First-principles data

Tl2TbTmS4 (space group P2/m) was studied in HSE06 hybrid DFT (remark: 4f levels left out), where its calculated band gap equals 1.90 eV.
Within HSE06 hybrid DFT, Be2Si2As3P (space group C2) is found to have a calculated band gap of 1.60 eV.
Within HSE06 hybrid DFT, C19H12N2O2S (space group P-1, triclinic) is found to have a calculated band gap of 2.42 eV.
Ba2MgSb2 (space group Ibam) was studied in HSE06 hybrid DFT, where its calculated band gap equals 1.17 eV.
C6H8BKN4 (space group Cmc21, orthorhombic) was studied in HSE06 hybrid DFT, where its calculated band gap equals 5.76 eV.
CuTi(PO4)2 (space group P1, triclinic) was studied in HSE06 hybrid DFT, where its calculated band gap equals 2.01 eV.
Within r2SCAN+rVV10, BaAg2InTe4 (space group I-42m, tetragonal) is found to have a calculated band gap of 0.00 eV.
Within HSE06 hybrid DFT, Tl2ScNpS4 (space group P2/m, monoclinic) is found to have a calculated band gap of 1.02 eV.
Within r2SCAN+rVV10, In2BiSe (space group I41/amd, tetragonal) is found to have a calculated band gap of 0.00 eV.
Within HSE06 hybrid DFT, Cd4OS3 (space group Pmn21, orthorhombic) is found to have a calculated band gap of 1.77 eV.
Within HSE06 hybrid DFT, Ba2MnN3 (space group Cmce, orthorhombic) is found to have a calculated band gap of 1.35 eV.
C12H9Br2NO2S (space group P-1, triclinic) was studied in HSE06 hybrid DFT, where its calculated band gap equals 4.22 eV.
Within HSE06 hybrid DFT, Pb4GdSb3O13 (space group R3m, rhombohedral) is found to have a calculated band gap of 2.49 eV.
Within HSE06 hybrid DFT, ZrSnO4 (space group I-4m2) is found to have a calculated band gap of 4.95 eV.
Within HSE06 hybrid DFT, RbAlUS4 (space group P-1, triclinic) is found to have a calculated band gap of 2.34 eV.
Within HSE06 hybrid DFT, RuO2 (space group Pa-3) is found to have a calculated band gap of 0.86 eV. When RuO2 (rutile, P42/mnm) is measured, the band gap is 0 eV (metallic, no gap).
CoFeAlO4 (space group P41, tetragonal) was studied in HSE06 hybrid DFT, where its calculated band gap equals 2.87 eV.
ordered Ba0.5Sr0.5ZnGe (space group P-3m1, trigonal) was studied in HSE06 hybrid DFT, where its calculated band gap equals 0.00 eV.
Within HSE06 hybrid DFT, Pb2ZrF8 (space group Pnma, orthorhombic) is found to have a calculated band gap of 6.99 eV.
HfTi4N4 (space group I4/m, tetragonal) was studied in HSE06 hybrid DFT, where its calculated band gap equals 0.00 eV.
K3Si(NO3)F6 (space group P63/mmc, hexagonal) was studied in HSE06 hybrid DFT, where its calculated band gap equals 5.58 eV.
NH4BeCl3 (space group P1, triclinic) was studied in HSE06 hybrid DFT, where its calculated band gap equals 6.66 eV.
BiNiIrO6 (space group P42nm, tetragonal) was studied in HSE06 hybrid DFT, where its calculated band gap equals 1.30 eV.
Within HSE06 hybrid DFT, Ag2Cr3TaS8 (space group P1, triclinic) is found to have a calculated band gap of 1.53 eV.